DFT results

At the rev-vdW-DF2 level, BH3 adsorbed on Mo(110) precovered with 6.2 I per nm² (1.12 nm² cell) shows a shortest B-Mo distance (adsorbate B, surface Mo) of 2.28 angstrom, a shortest H-Mo distance (adsorbate H, surface Mo) of 1.85 angstrom and a length of the longest B-H bond within the adsorbed species of 1.30 angstrom.